rhombohedral CoFe3Si4 in #146 by DFT-r2SCAN → net moment 0.40 μB per atom
monoclinic O5Sc2V in #11 by r²SCAN+U → bulk modulus 153 GPa
infinite-layer BaCuO2 by r²SCAN+U → net moment 0.00 μB per atom
Tl2WO4 in I4/mmm by DFT-r2SCAN → density 9.43 g/cm³, energy above competing phases 83 meV/atom, cohesive energy 5.04 eV/atom [measured: Tl2WO4 (hexagonal): density = 7.854 g/cm³]